amorphous In-Ga-Zn oxide (In:Ga:Zn = 2:1:1), In atom (bonded to 6 O at 2.10 to 2.37 Å), defect-free, quenched sample 5; LAK on r²SCAN geometries (remark: such values missed their lab check, which had only other elements; a learned potential made the glass); nuclear quadrupole interaction constant C_Q(¹¹⁵In) -224 MHz
anatase TiO2 (I41/amd), Mg on Ti's site, charge -2, atom: O with 2 Ti at 1.86 to 1.87 Å and 1 Mg at 2.10 Å, 2.1 Å from the defect; HSE06 ΔSCF on r²SCAN geometries (remark: such values missed their lab check); O 1s binding energy shift with respect to the pristine bulk -0.51 eV
non-crystalline In–Ga–Zn oxide with [In]:[Ga]:[Zn] = 4:2:3, O atom (bonded to 1 In, 1 Ga and 1 Zn; 3.61 Å from the defect) at interstitial H (charge +1; as a hydroxyl; nearest metals Ga at 2.3 Å, Zn at 2.4 Å, Ga at 2.8 Å, In at 3.1 Å and Zn at 3.2 Å); DFT-r2SCAN (remark: such values missed their lab check; a learned potential made the glass; the sign means little, as η is near 1); nuclear quadrupole coupling constant C_Q of ¹⁷O 4.46 MHz; electric field gradient asymmetry parameter 0.94
MoOCl4 adsorbed on the Ru(0001)(2×2)-O surface with O in hcp hollows at 1/4 ML, 0.99 intact molecules per nm²; rev-vdW-DF2 (remark: not checked against measurements; at best metastable, as a reacted form is lower in r2SCAN+rVV10); E_ad (negative values indicate attraction to the surface) -3.04 eV
non-crystalline In–Ga–Zn oxide with [In]:[Ga]:[Zn] = 1:3:2, Ga atom (bonded to 4 O; 3.72 Å from the defect) at interstitial H (charge -1; as H on metal; nearest metals Zn at 1.6 Å, Ga at 1.8 Å, Zn at 2.8 Å, Zn at 2.9 Å and Ga at 2.9 Å); LAK on r²SCAN geometries (remark: such values missed their lab check; a learned potential made the glass; usually not the lowest form at this charge); ⁷¹Ga quadrupolar coupling constant C_Q -13.5 MHz
monoclinic HfZrO4 (Pc, no. 7), Be_i migration, an ordered alloy, path: the lowest for long-range travel along one line, charge +2; DFT-PBEsol (remark: a rival form or path lies close; not checked against measurements); lowest principal value of the elastic dipole difference, saddle point minus orientation-averaged ground state (positive = expansive) -5.2 eV; second-largest eigenvalue of the migration dipole tensor P_sad − ⟨P_gs⟩, ground state averaged over its orientations, positive sign for dilation -0.4 eV; max. principal value of the migration dipole tensor, transition state minus orientational average of the ground state (> 0 for expansion) 5.0 eV
second transition state for H3PO4-assisted hydrolysis of the Si–O bond in the SiO2 cluster model Si(OH)F2-OSi(OH)3 in aqueous solution, 3 further explicit waters, etchant at 1 mol/L, associative path; at this point: H transfer; ωB97M-V/SMD//B3LYP-D4; Si-O WBO (bond to leaving group) 0.65; IAO partial charge of the central Si 1.97 e; charge of the departing O atom in the intrinsic atomic orbital basis -1.02 e
indium gallium oxide (amorphous, 3 In per 1 Ga), Ga atom (bonded to 5 O; 3.26 Å from the defect) at an O vacancy holding one H (charge +1; as H on metal; the missing O was bonded to 1 In and 2 Ga; nearest metals Ga at 2.1 Å, In at 2.3 Å, Ga at 2.7 Å, Ga at 3.3 Å and In at 3.5 Å); LAK on r²SCAN geometries (remark: such values missed their lab check; a learned potential made the glass); ⁷¹Ga quadrupolar coupling constant C_Q 9.2 MHz
cubic C (Fd-3m, no. 227), B_i migration, path: the lowest for long-range travel, charge +1; DFT-PBEsol (remark: a rival form or path lies close; the same calculation in r2SCAN missed its lab check); lowest principal value of the elastic dipole difference, saddle point minus orientation-averaged ground state (positive = expansive) -18.4 eV; second-largest eigenvalue of the migration dipole tensor P_sad − ⟨P_gs⟩, ground state averaged over its orientations, positive sign for dilation -16.5 eV; max. principal value of the migration dipole tensor, transition state minus orientational average of the ground state (> 0 for expansion) 21.9 eV
HfO2 (polar orthorhombic Pca2₁) doped with Dy on 12.5% of the cation sublattice and charge-balanced by vacancies on 3.12% of O sites, σ = 0, single SQS configuration, Hf28Dy4O62; DFT-PBEsol; average low-frequency dielectric constant at constant strain 23.6; low-frequency dielectric constant along [100], the long axis, at constant strain 20.4; static relative permittivity ε_r along the b axis at constant strain 23.9; ε_c at fixed strain (static, polar axis) 26.4
monoclinic ZrO2 (P21/c) alloyed with Lu and Nb at 3.12% and 3.12% of the metal sites, respectively, σ = 0, single SQS configuration, Zr30LuNbO64; DFT-r2SCAN (remark: not checked against measurements); energy difference from the polar Pca2_1 phase, E − E(Pca2_1) -48.5 meV per formula unit
a-HfO2 with a surface OH coverage of 6.7 per nm², methanethiol adsorbed, 1.19 nm² surface unit cell; ωB97M-V//r²SCAN+rVV10 (remark: not checked against measurements; one patch of a glass that a learned potential made); molecular adsorption energy, E(surface + molecule) − E(surface) − E(molecule) -0.89 eV
bilayer of WSSe (Se-W-S from the bottom) on WSSe (S-W-Se from the bottom) in AbA BaB stacking, stacking notation starts at the bottom, capitals mark anions; optB86b-vdW (remark: not checked against measurements); ω_shear (rigid layers) 17.0 cm^-1; rigid-layer breathing mode frequency 27.8 cm^-1
a-SiO2 with a surface OH coverage of 4.1 per nm², reaction O-H* + HfCpCl3 → O-HfCl3* + CpH (HfCpCl3 = trichloro(cyclopentadienyl)hafnium) at a full inhibitor layer of (dimethylamino)trimethylsilane (bound by SiMe3(NMe2) + H* → SiC3H9* + C2H7N; 2.8 per nm²), less one molecule per cell,, 1.45 nm² surface unit cell; optB88-vdW//r²SCAN+rVV10 (remark: not checked against measurements; one patch of a glass that a learned potential made; the slab has a lower form); ΔE_TS (vs. separated reactants) 0.44 eV; energy barrier with respect to the adsorbed state 1.41 eV; ΔE‡ shift of the TS level by the inhibitor (inhibited − uninhibited, best site on each) 0.53 eV; reaction energy to the adsorbed products, relative to the separated reactants -0.77 eV; reaction energy including product desorption, relative to the separated reactants -0.21 eV
hexagonal ZrMoP (P-62m, no. 189), structure optimized with r2SCAN; DFT-r2SCAN; Fermi velocity averaged over the Fermi surface 3.27 ×10⁵ m/s
free-standing monolayer GaS; DFT-HSE06; computed energy gap 3.24 eV